Compound  Space group  Functional  Density [g/cc]  Energy relative to competing phases [meV per atom]  Cohesion energy [eV atom⁻¹]  Density of states at the Fermi level [per eV per atom]
NiCuAl2  Fm-3m  DFT-r2SCAN  5.97  24  4.40  0.22